DFT results

Task: estimate the PBEsol result for VTi3C3N [R3m].
Answer: density of states N(E) averaged over approximately E_F ± 0.4 eV 0.334 states/eV per atom

Q: What does OFR2 give for Al14CdCaSr4 [No. 121]?
A: The density of states N(E) averaged over approximately E_F ± 0.4 eV is 0.335 states/eV per atom.

Q: What does mBEEF give for Mg substituting for Sn in D019 Ti3Sn [P63/mmc] (1 in 6)?
A: The density of states N(E) averaged over approximately E_F ± 0.4 eV is 1.085 states/eV per atom.

Q: What does r2SCAN give for a neutral Ni-site vacancy in Cu2NiSr [No. 160] (32 atoms per supercell)?
A: The density of states N(E) averaged over approximately E_F ± 0.4 eV is 0.485 states/eV per atom.

Q: What does HSE06 give for Sc-site Ti in SnIrSc [No. 129] (1 of 8 replaced) (remark: doubtful: the average over energy may be far from the value at the Fermi level itself, and can even change the other way)?
A: The density of states N(E) averaged over approximately E_F ± 0.4 eV is 0.256 states/eV per atom.

Task: estimate the r2SCAN result for W-site Ta in Co2CrW [No. 123] (1 of 8 replaced).
Answer: density of states N(E) averaged over approximately E_F ± 0.4 eV 0.799 states/eV per atom

Task: estimate the r2SCAN result for a neutral Ag-on-Ir antisite (14-fold site) in Sc4Ir3Ag [R-3m] (32-atom cell).
Answer: density of states N(E) averaged over approximately E_F ± 0.4 eV 0.459 states/eV per atom

Task: estimate the PBEsol result for a neutral N interstitial in Ti2Ir9Ni [P4/mmm] (48-atom cell).
Answer: density of states N(E) averaged over approximately E_F ± 0.4 eV 0.902 states/eV per atom

Task: estimate the r2SCAN result for a neutral P-site vacancy (9-fold site) in Ru6ScP4 [No. 187] (33 atoms per supercell).
Answer: density of states N(E) averaged over approximately E_F ± 0.4 eV 0.617 states/eV per atom

Q: What does HSE06 give for Mg-site Ag in Bi4Rh2Mg [No. 166] (1 of 4 replaced)?
A: The density of states N(E) averaged over approximately E_F ± 0.4 eV is 0.458 states/eV per atom.

Q: What does mBEEF give for a neutral Al-on-Mo antisite (next to 12 Al) in Mo2RuAl5 [P4/mmm] (32-atom cell)?
A: The density of states N(E) averaged over approximately E_F ± 0.4 eV is 0.592 states/eV per atom.

Task: estimate the MS-PBEl result for Ge-site Ga (next to 3 Ir and 6 Mg) in IrMgGe [No. 189] (1 of 9 replaced).
Answer: density of states N(E) averaged over approximately E_F ± 0.4 eV 0.326 states/eV per atom

Task: estimate the PBEsol result for a neutral Hf-site vacancy (site 3 of 3) in TiHf5N6 [No. 10] (24 atoms per supercell).
Answer: density of states N(E) averaged over approximately E_F ± 0.4 eV 0.292 states/eV per atom

Task: estimate the r2SCAN+D3(BJ) result for Pt2S3 [R-3m].
Answer: density of states N(E) averaged over approximately E_F ± 0.4 eV 0.223 states/eV per atom

Task: estimate the r2SCAN+SOC result for GaScMg [No. 157].
Answer: density of states N(E) averaged over approximately E_F ± 0.4 eV 0.368 states/eV per atom

Q: What does r2SCAN give for I substituting for Te in Pd2Te3 [R-3c] (1 in 18) (remark: doubtful: it relaxed to a cell whose proportions differ from the given one's by over 8%)?
A: The density of states N(E) averaged over approximately E_F ± 0.4 eV is 0.519 states/eV per atom.

Task: estimate the PBEsol result for AlFe2W [No. 123].
Answer: density of states N(E) averaged over approximately E_F ± 0.4 eV 0.882 states/eV per atom

Task: estimate the r2SCAN result for Ni-site Mn in NiRh2YB [No. 10] (1 of 6 replaced).
Answer: density of states N(E) averaged over approximately E_F ± 0.4 eV 0.201 states/eV per atom, spin polarization ratio near the Fermi energy -39.69 %, total spin moment m_s of the cell 3.011 μB and largest atomic spin magnetic moment 3.017 μB

Task: estimate the r2SCAN+SOC result for Na-site Ca (site 1 of 2) in PbAgNa2Cl6 [No. 146] (1 of 8 replaced).
Answer: density of states N(E) averaged over approximately E_F ± 0.4 eV 0.288 states/eV per atom

Task: estimate the LDA result for Si-site In in dizirconium silicide [No. 140] (1 of 8 replaced).
Answer: density of states N(E) averaged over approximately E_F ± 0.4 eV 0.656 states/eV per atom

Task: estimate the r2SCAN result for Co-site Ni in CoMg4 [No. 15] (1 of 6 replaced).
Answer: density of states N(E) averaged over approximately E_F ± 0.4 eV 0.421 states/eV per atom, spin polarization ratio near the Fermi energy -21.66 %, total spin moment m_s of the cell 6.73 μB and largest atomic spin magnetic moment 1.574 μB

Task: estimate the HSE06 result for TaCo4Ag [F-43m] (remark: doubtful: the cells may be in different spin or electronic states, so their differences needn't come from the stated change).
Answer: density of states N(E) averaged over approximately E_F ± 0.4 eV 0.544 states/eV per atom, spin polarization ratio near the Fermi energy -42.26 % and largest atomic spin magnetic moment 1.931 μB

Task: estimate the r2SCAN+SOC result for the neutral Sb self-interstitial in SnAlZr10Sb4 [No. 5] (32 atoms per supercell).
Answer: density of states N(E) averaged over approximately E_F ± 0.4 eV 0.631 states/eV per atom

Q: What does HSE06 give for Ca-site Sc in TiCaSb2 [No. 160] (1 of 7 replaced)?
A: The density of states N(E) averaged over approximately E_F ± 0.4 eV is 0.373 states/eV per atom.